formula; system; theory; remark; activation barrier relative to the adsorbed reactants [eV]
hydroxylated (101) face of α-cristobalite (SiO2) bearing 4.9 Q³ silanols per nm²; etch step (*O)3SiF + HCl(g) + NH3(g) → (*O)2SiClF + *OH + NH3(g) (HCl breaking the Si-O back bond, with NH3 as the proton's relay), periodic slab with a lateral area of 1.63 nm²; r²SCAN+rVV10; "this method missed its lab check on barriers; a higher saddle may lie on the way; a proton is already shared or passed in the adsorbed state; the saddle covers only a later part of the step"; 2.07